Calculated properties

H₃O⁺-mediated Si–O bond hydrolysis in Si(OSiH₃)F₂–OSiH₃ (SiO₂ cluster model) in aqueous solution, 1 further explicit water, etchant at 1 M, a competing associative pathway, the lowest found being a different one
functional: DLPNO-CCSD(T)/CBS//B3LYP-D4 plus ωB97M-V/SMD solvation
remark: this method missed its lab check; with so few waters the barrier may be far off
activation free energy at 25 °C (largest rise from the reactants or any earlier minimum): 111.8 kJ/mol

rupture of the Si–N linkage of Si(CH₃)(OH)₂-NHSiH₃ (a molecular model of SiCN) on attack by HF together with HCl in water, 3 additional explicit water molecules, 1 M preassociated etchant, direct pathway without an adduct, not the lowest pathway found
functional: LC-ωPBE-D3(BJ)/SMD//B3LYP-D4
remark: this method missed its lab check; ωB97M-V's Si-N barriers are far below those from measured etch rates
activation free energy at 25 °C (largest rise from the reactants or any earlier minimum): 26.6 kJ/mol

aqueous Al-N scission with HBr as the etching species (AlCl₂(H₂O)-NH₂ cluster for AlN), 3 more waters included explicitly, 1 mol dm⁻³ etchant with its components already associated, metal first takes up the new ligand
functional: ωB97M-V/C-PCM//B3LYP-D4
remark: this method missed its lab check; the metal has fewer neighbors than in many solids, so may react far more easily than its film; the metal may hold too few waters; ωB97M-V's barriers on metals are below measured ones
activation free energy at 25 °C (largest rise from the reactants or any earlier minimum): 93.7 kJ/mol
per-bond log10 TST rate (rate in s⁻¹) for 1 M preassociated etchant at T = 25 °C: -3.6

aqueous cleavage of the Si-O bond of Si(OSiH3)2(CH3)-OSiH3 (a cluster model of a low-k organosilicate) by water (helped by acetic acid), 3 additional explicit water molecules, 1 M etchant, associative pathway, not the lowest path found
functional: LC-ωPBE-D3(BJ)/SMD//B3LYP-D4
remark: this method missed its lab check
activation free energy at 25 °C (largest rise from the reactants or any earlier minimum): 102.3 kJ/mol

W-O bond breaking by F⁻(aq) in WO₃ modeled as a WO₂(OH)-OWO₂OH cluster, 6 additional explicit water molecules, 1 M etchant, pathway in which the metal first binds the incoming group
functional: ωB97M-V/C-PCM//B3LYP-D4
remark: this method missed its lab check; the metal has fewer neighbors than in many solids, so may react far more easily than its film; the metal may hold too few waters; ωB97M-V's barriers on metals are below measured ones; forms with a further bridge, which can be much lower, were left out
activation free energy at 25 °C (largest rise from the reactants or any earlier minimum): 42.1 kJ/mol
log10 of the Eyring rate constant per bond (s⁻¹) at 25 °C and 1 M etchant: 5.4

H₃O⁺-assisted cleavage of the Ge–Si bond by HF in water for the GeH₃-SiH₃ cluster model of SiGe, 3 more waters included explicitly, 1 mol dm⁻³ etchant with its components already associated, proceeds directly with no adduct
functional: PBE0-D3(BJ)/SMD//B3LYP-D4
remark: this method missed its lab check; ωB97M-V's barriers for Ge and SiGe are far above those from measured etch rates
activation free energy at 25 °C (largest rise from the reactants or any earlier minimum): 186.5 kJ/mol
per-bond log10 TST rate (rate in s⁻¹) for 1 M preassociated etchant at T = 25 °C: -19.9

the aqueous cleavage of the Ge-O bond of Ge(OH)-OGeOH (a cluster model of GeO) by acid hydrolysis with H3O⁺, 3 further explicit waters, etchant at 1 mol/L, an alternative to the lowest path found, associative path
functional: ωB97M-V/C-PCM//B3LYP-D4
remark: this method missed its lab check
activation free energy at 25 °C (largest rise from the reactants or any earlier minimum): 33.5 kJ/mol

aqueous cleavage of the Zn-O bond of Zn(OH)(H2O)2-OIn(OH)2(H2O) (a cluster model of an oxide of In, Ga, Zn or Sn, such as IGZO or ITO) by acid hydrolysis with H3O⁺, microsolvated by 3 additional H2O, c(etchant) = 1 mol/L, bond hydrolysis
functional: r2SCAN-D4/SMD//B3LYP-D4
remark: this method missed its lab check; the metal has fewer neighbors than in many solids, so may react far more easily than its film; the metal may hold too few waters; ωB97M-V's barriers on metals are below measured ones; forms with a further bridge, which can be much lower, were left out
activation free energy at 25 °C (largest rise from the reactants or any earlier minimum): 22.0 kJ/mol
log10 of the Eyring rate constant per bond (s⁻¹) at 25 °C and 1 M etchant: 8.9